oxygen vacancy near the a-SiO2/a-InGaZnO4 interface, within non-crystalline InGaZnO4, 0.7 Å from interface no. 2
functional: DFT-r2SCAN
remark: one site in one model; shallow levels aren't counted; a lower structure may be missing
charge state stable throughout the band gap of amorphous InGaZnO4: 2 e

oxygen vacancy near the a-Al2O3/a-InGaZnO4 interface, interface 2, depth 0.7 Å into a-InGaZnO4, CN(Al) = 1, CN(Ga) = 1, CN(In) = 1
functional: DFT-HSE06
remark: one site in one model; shallow levels aren't counted; a lower structure may be missing
charge state stable throughout the band gap of amorphous InGaZnO4: 2 e